Within rev-vdW-DF2//r2SCAN+rVV10, the reaction Hf(NMe2)4 → C8H23HfN4* + H* (by C-H scission; Hf(NMe2)4 = tetrakis(dimethylamido)hafnium) at a full inhibitor layer of pivalic acid (bound by tBuCOOH → C5H9O2* + ½ H2; 3.8 per nm²), less one molecule per cell, on bare Ru(0001) (1.57 nm² cell) (remark: not checked against measurements; the inhibitors move aside, over an unknown barrier) is found to have a transition-state energy (relative to the separated reactants) of -0.02 eV, an activation barrier (from the adsorbed state) of 0.82 eV, a shift of the transition-state energy by the inhibitor (inhibited less uninhibited surface, each at its best site) of 2.82 eV and a reaction energy (from the separated reactants to the adsorbed products) of -0.31 eV.
Within r2SCAN, Pt on Ga's site in ZnInGaO4 (space group R3m) is found to have a distance from the Pt atom to its nearest neighbour, O (charge +2) of 1.92 Å, a displacement of the Pt atom from the lattice site (charge +2) of 0.25 Å, a distance from the Pt atom to its nearest neighbour, O (charge +1) of 2.00 Å, a displacement of the Pt atom from the lattice site (charge +1) of 0.04 Å, a distance from the Pt atom to its nearest neighbour, O (charge 0) of 2.02 Å and a displacement of the Pt atom from the lattice site (charge 0) of 0.27 Å.
gaseous BOCl2 (name: dichlorooxoboron) was studied in PBE0-D3(BJ)//ωB97X-D3(BJ) (remark: not checked against measurements), where its adiabatic ionization energy (the cation is rearranged) equals 10.73 eV, its vertical electron affinity equals 3.38 eV, its adiabatic electron affinity equals 3.95 eV and its anion vertical detachment energy equals 4.51 eV.
Within PBE0-D3(BJ) on r2SCAN+rVV10 geometries, the reaction Si-H + H2 → Si-H + H2 of one molecule with one Si-H bond in amorphous Si<sub>40</sub>C<sub>44</sub>H<sub>60</sub> (SiC:H, [H] = 42 at.%) (min. found across such bonds) (remark: the same calculation in r2SCAN+rVV10 missed its lab check on reaction energies; the glass is a bond-switching model; an exchange, so it measures only a rearrangement of the glass) is found to have a reaction energy (from the free gas and the empty glass, with the by-product removed to the gas, negative if favourable) of 0.00 eV.
Within RPBE ΔSCF on r2SCAN+rVV10 geometries, a C atom (bonded to 3 H and C) of intact adsorbed HNEtMe on pristine NiAl(110) (adsorbate coverage of 1.08 per nm²) (remark: its lab check passed, but had no case like this; the hole is probably overscreened in this small cell; a charge-transfer final state, so the main line may lie higher) is found to have a core-level C 1s binding energy (from the Fermi level, calibrated to one measured line) of 285.98 eV.
tellurium-doped germanium (Fd-3m) with a substitutional dopant concentration of 2.0×10²⁰ cm⁻³ (0.463 at.%) (neutral dopants in a periodic supercell, undoped r2SCAN lattice parameters, without SOC, CBM taken at L) was studied in LAK on r2SCAN geometries (remark: not checked against measurements; its carriers are neither clearly free nor bound), where its magnetic moment per dopant equals 0.83 μB, its magnetic moment on Te equals 0.00 μB and its magnetic moment on Te's neighbors equals 0.30 μB.
Within TASK, interstitial H near the interface of amorphous HfO2 on amorphous InGaZnO4 (1.9 Å into the amorphous InGaZnO4 from interface 1, bonded to 1 O at charge +1, bonded to 1 O at charge -1) (remark: one site in one model; shallow levels aren't counted; its depth differs with its charge) is found to have a stable charge across the gap of amorphous InGaZnO4 of 1 e.
CH<sub>3</sub>NC adsorbed on Al-terminated γ-TiAl(110) was studied in optB88-vdW//rev-vdW-DF2 (remark: the same calculation in rev-vdW-DF2 missed its lab check), where its formation energy (against CH4(g), NH3(g) and H2(g)) equals 1.76 eV.
[Al(HSO<sub>4</sub>)(H<sub>2</sub>O)<sub>5</sub>]²⁺(aq) ⇌ [Al(SO<sub>4</sub>)(H<sub>2</sub>O)<sub>5</sub>]⁺(aq) + H⁺(aq) (ligand, in any protonation state: sulfate) was studied in LC-ωPBE-D3(BJ)/SMD//B3LYP-D4 with no outer waters and a literature proton hydration energy (remark: the same calculation in ωB97M-V/SMD missed its lab check; the method's mean absolute error on like measurements is 4.1 log units), where its pKa at 25 °C equals -7.9.
Within transition-state theory with Eckart tunneling on CCSD(T)//ωB97X-D3(BJ), the gas-phase ligand exchange SiHCl3 + SiH2I2 → SiHCl2I + SiH2ClI (remark: not checked against measurements; its basis overbinds saddles with such heavy atoms, so the barrier is probably too low) is found to have a log10 of the rate constant in cm³ molecule⁻¹ s⁻¹ (100 °C, high-pressure limit) of -39.2, a log10 of the rate constant in cm³ molecule⁻¹ s⁻¹ (200 °C, high-pressure limit) of -34.1, a log10 of the rate constant in cm³ molecule⁻¹ s⁻¹ (300 °C, high-pressure limit) of -30.7 and a log10 of the rate constant in cm³ molecule⁻¹ s⁻¹ (400 °C, high-pressure limit) of -28.3.
Within r2SCAN, GaN with dual cation substitution by Mg (25%) and Zr (25%) in the layered-hexagonal (h-BN-type) phase, layers held planar (zero pressure, one Ga<sub>24</sub>Mg<sub>12</sub>Zr<sub>12</sub>N<sub>48</sub> SQS) (remark: not checked against measurements) is found to have a lattice constant a of 3.508 Å and a lattice constant c of 4.577 Å.
gaseous Mo(PhEt)⁻ (doublet, anion of: (ethylbenzene)molybdenum) was studied in PBE0-D3(BJ)//ωB97X-D3(BJ), where its electronic energy of the quartet relative to the doublet equals 0.29 eV.
Within scalar-relativistic Hartree-Fock, the Al–As pair (neutral atoms, isolated) (energies in the center-of-mass system, collision at zero impact parameter, lowest state found) (remark: not checked against measurements) is found to have a distance of closest approach (at 1000 eV) of 0.475 Å and a distance of closest approach (at 3000 eV) of 0.3144 Å.
The point defect C<sub>O</sub> in A-type La<sub>2</sub>O<sub>3</sub> (at the 1a Wyckoff position with 6 La + 6 O neighbours, average distance 2.94 Å) was studied in HSE06, where its distance from the C atom to its nearest neighbour, O (charge +6) equals 1.28 Å, its displacement of the C atom from the lattice site (charge +6) equals 0.79 Å, its distance from the C atom to its nearest neighbour, O (charge +4) equals 1.30 Å, its displacement of the C atom from the lattice site (charge +4) equals 0.39 Å, its distance from the C atom to its nearest neighbour, O (charge +2) equals 1.32 Å and its displacement of the C atom from the lattice site (charge +2) equals 0.04 Å.
Within transition-state theory on rev-vdW-DF2//r2SCAN+rVV10 (no better than guessing on published processes), the initial uptake of tricarbonyl(trimethylenemethane)ruthenium after the inhibitor bis(dimethylamino)dimethylsilane (100 Pa; a layer with a one-molecule gap in each cell wherever it stays, which leaves SiOCH with none) on TiN(111), with a full layer of O in the places of the next N, and H on one O in three versus methylated amorphous SiO2 (a model of SiOCH), with 2.8 Si-CH3 and 1.4 OH per nm² (precursor pressure at the surface 10 Pa) (remark: this method missed its lab check on sticking probabilities; first steps on ideal surfaces, not a film's selectivity; one patch of a glass that a learned potential made; the limits are for a further step that takes 1 s or no time; the slab may have a lower form; this approach missed its lab check on selectivity; uptake on SiOCH may be too low; uptake on oxidised TiN is rough) is found to have a lower limit of log10 of the uptake rate on oxidised TiN over that on SiOCH (250 °C) of -4.5, a lower limit of log10 of the uptake rate on oxidised TiN over that on SiOCH (350 °C) of -5.5, a upper limit of log10 of the uptake rate on oxidised TiN over that on SiOCH (250 °C) of -2.1 and a upper limit of log10 of the uptake rate on oxidised TiN over that on SiOCH (350 °C) of 0.8.
The solute Au on the (111) surface of Ni (space group Fm-3m) (unreconstructed, with the A step (close-packed, with a square microfacet), on the vicinal (557) surface with terraces 12.0 Å wide, one Au per 7.3 Å of step, with Au in place of a step-edge Ni atom) was studied in PBEsol, where its magnetic moment of Au equals 0.0 μB.
HCO_ads → CH_ads + O_ads on aluminum-terminated Al<sub>3</sub>Ta(110) was studied in RPBE//rev-vdW-DF2 (remark: not checked against measurements), where its reaction energy (each species adsorbed separately) equals -1.54 eV.
Within HSE06, the point defect Ti<sub>Ge</sub> in Ge is found to have a distance from the Ti atom to its nearest neighbour, Ge (charge 0) of 2.46 Å and a displacement of the Ti atom from the lattice site (charge 0) of 0.87 Å.
Within RPBE on rescaled r2SCAN geometries (VASP), Ag-site Pd at the (111) ISF in Ag (space group Fm-3m) (remark: not checked against measurements) is found to have a segregation energy (on the site nearest the fault plane, negative if bound) of 0.016 eV and a segregation energy (on the lowest site near the fault, negative if bound) of 0.000 eV.
The etch step (*O)Si(CH3)3 + HF(g) + NH3(g) → *OH + NH3(g) + SiF(CH3)3(g) (HF breaking the last Si-O back bond, with NH3 as the proton's relay) on (101) surface of α-cristobalite SiO<sub>2</sub> with a single-silanol density of 4.9 nm⁻² (supercell cross-section 1.63 nm²) was studied in r2SCAN+rVV10 (remark: not checked against measurements; other bonds change too), where its reaction energy (from the separated reactants to the separated products) equals -0.08 eV, its reaction energy (from the separated reactants to the adsorbed products, before desorption) equals -1.29 eV and its desorption energy of both gaseous products equals 1.21 eV.
the HF-promoted aqueous-phase hydrolysis of the Si-O linkage in the Si(OH)<sub>3</sub>-OSiH<sub>3</sub> cluster representing SiO<sub>2</sub> (microsolvated by 3 extra waters, 1 mol/L etchant, associative route) was studied in LC-ωPBE-D3(BJ)/SMD//B3LYP-D4 (remark: this method missed its lab check), where its Gibbs energy barrier at 25 °C (largest rise from the reactants or any minimum reached first) equals 87.8 kJ/mol and its log10 of the Eyring rate per bond in s⁻¹ (25 °C, 1 mol/L of etchant) equals -2.6.
the gas-phase reaction Ta(OtBu)5 + H2O → Ta(OH)(OtBu)4 + tBuOH was studied in ωB97M-V//PBE0-D3(BJ) (remark: not checked against measurements), where its reaction enthalpy at 298 K equals 8.3 kJ/mol, its Gibbs energy of reaction at 298 K and 1 bar equals -6 kJ/mol, its Gibbs energy of reaction at 500 K and 1 bar equals -18 kJ/mol and its Gibbs energy of reaction at 700 K and 1 bar equals -31 kJ/mol.
Within harmonic transition-state theory on rev-vdW-DF2, the reaction AlH3(N(CH3)3)* → AlH2(N(CH3)3)* + H* on Al/Co-terminated CoAl(110) (remark: this method missed its lab check on barriers; it probably has a faster way to split) is found to have a log10 of the forward rate constant in s⁻¹ (200 °C) of 13.0, a log10 of the forward rate constant in s⁻¹ (300 °C) of 13.1, a log10 of the forward rate constant in s⁻¹ (400 °C) of 13.1, a log10 of the backward rate constant in s⁻¹ (300 °C, per site at unit coverages) of 11.0 and a log10 of the reaction probability per collision from the gas (300 °C) of 0.0.
Within LAK on r2SCAN geometries, an O atom (bonded to 4 Ga; 2.85 Å from the defect) at an O vacancy (charge 0; the missing O was bonded to 3 Ga; nearest metals Ga at 1.5 Å, Ga at 1.7 Å, Ga at 2.0 Å, Ga at 2.8 Å and Ga at 3.1 Å) in am-Ga<sub>2</sub>O<sub>3</sub> (remark: such values missed their lab check; a learned potential made the glass) is found to have a quadrupole coupling C_Q of ¹⁷O of 2.93 MHz.